calcium diantimonide (CaSb2) (space group Fddd, No. 70), antimony-site gallium (next to 4 Ca and 8 Sb), on 1 of 16 sublattice sites | DFT-PBEsol (remark: doubtful) | average DOS within approximately ±0.4 eV of the Fermi level 0.341 states/eV per atom
Y6Ta12ON23 (space group Cm, No. 8) | OFR2 | average DOS within approximately ±0.4 eV of the Fermi level 0.182 states/eV per atom
NbTi2SiC4 (space group P3m1, No. 156), carbon-site nitrogen (next to 3 Si and 1 Ti), on 1 of 16 sublattice sites | r²SCAN+SOC | average DOS within approximately ±0.4 eV of the Fermi level 0.361 states/eV per atom
aluminum diboride (AlB2) (space group P6/mmm, No. 191), aluminum-site gold, x_Au = 6.25% | SOGGA | average DOS within approximately ±0.4 eV of the Fermi level 0.140 states/eV per atom
RhPdIn2 (space group P4/mmm), Cd substituting for In, 1 in 16 | DFT-PBEsol | average DOS within approximately ±0.4 eV of the Fermi level 0.416 states/eV per atom
YAg6Al4 (space group P-6m2, No. 187) | DFT (LDA) | average DOS within approximately ±0.4 eV of the Fermi level 0.342 states/eV per atom
La6GeTe3S2 (space group C2/m, No. 12) | DFT (LDA) | average DOS within approximately ±0.4 eV of the Fermi level 0.428 states/eV per atom
Zr6AuSn2 (space group P31m), neutral Zr vacancy (13-fold site), 27-atom cell | r²SCAN+SOC | average DOS within approximately ±0.4 eV of the Fermi level 0.989 states/eV per atom
MgLa2CoC (space group P4/mmm, No. 123), carbon-site boron, on 1 of 6 sublattice sites | DFT-HSE06 | average DOS within approximately ±0.4 eV of the Fermi level 0.497 states/eV per atom
TaRu2RhAl2 (space group P4mm, No. 99), neutral rhodium-on-aluminum antisite (next to 5 Al, 4 Rh, 4 Ru and 1 Ta), 48-site supercell | r²SCAN+SOC | average DOS within approximately ±0.4 eV of the Fermi level 0.541 states/eV per atom
NbWS3Se, 2D sheet | DFT-r2SCAN | average DOS within approximately ±0.4 eV of the Fermi level 0.397 states/eV per atom
CaLaPd5P2 (space group P4/mmm, No. 123), lanthanum-site strontium, on 1 of 4 sublattice sites | r²SCAN-L | average DOS within approximately ±0.4 eV of the Fermi level 0.283 states/eV per atom
MnMoP2 (space group P6_3/mmc, No. 194) | DFT-PBEsol | average DOS within approximately ±0.4 eV of the Fermi level 0.534 states/eV per atom | DOS spin polarization near EF -6.33 % | maximum atom-resolved spin moment 1.486 μB
Ba6IrO2 (space group C2/m, No. 12), barium-site lanthanum (next to 3 O), on 1 of 18 sublattice sites | MGGAC | average DOS within approximately ±0.4 eV of the Fermi level 0.687 states/eV per atom
Eu2IrPt3 (space group R-3m, No. 166) | DFT-PBEsol | average DOS within approximately ±0.4 eV of the Fermi level 2.652 states/eV per atom | DOS spin polarization near EF 80.38 % | maximum atom-resolved spin moment 6.487 μB | enthalpy of mixing ΔH_mix from the Fd-3m end members EuPt2 and EuIr2 10.88 meV atom⁻¹
Pd3Si (space group I-4, No. 82), palladium-site silver (14-fold site), x_Ag = 4.17% | DFT-PBEsol | average DOS within approximately ±0.4 eV of the Fermi level 0.420 states/eV per atom
Ti3MoCo2 (space group P4/mmm) | DFT-PBEsol | average DOS within approximately ±0.4 eV of the Fermi level 0.929 states/eV per atom
ZrGaAl2 (space group I4/mmm, No. 139), gallium-site tin, on 1 of 9 sublattice sites | mBEEF | average DOS within approximately ±0.4 eV of the Fermi level 0.312 states/eV per atom
MgZrCo4 (space group F-43m, No. 216), magnesium-site tin, on 1 of 4 sublattice sites | r²SCAN+rVV10 | average DOS within approximately ±0.4 eV of the Fermi level 0.896 states/eV per atom | DOS spin polarization near EF -48.32 % | net μ_spin per cell 21.58 μB | maximum atom-resolved spin moment 1.661 μB
CoRh2Pd12 (space group C2/m, No. 12) | r²SCAN+rVV10 (remark: doubtful: the cells may be in different spin or electronic states, so their differences needn't come from the stated change) | average DOS within approximately ±0.4 eV of the Fermi level 1.158 states/eV per atom
Pd3Al (space group P4/mbm, No. 127) | TM | average DOS within approximately ±0.4 eV of the Fermi level 0.624 states/eV per atom
Mg2VO4 (space group Fd-3m, No. 227), oxygen-site chlorine, x_Cl = 6.25% | DFT-HSE06 (remark: doubtful: the cells may differ in a second way, such as a distortion that only some of them made, so their differences needn't come from the stated change) | average DOS within approximately ±0.4 eV of the Fermi level 0.000 states/eV per atom
La2AuAl7 (space group C222, No. 21), aluminum-site thallium (site 5 of 5), on 1 of 21 sublattice sites | DFT-r2SCAN | average DOS within approximately ±0.4 eV of the Fermi level 0.334 states/eV per atom
La2AsSe (space group P4/mmm, No. 123), neutral selenium self-interstitial, 32-site supercell | DFT-PBEsol | average DOS within approximately ±0.4 eV of the Fermi level 0.355 states/eV per atom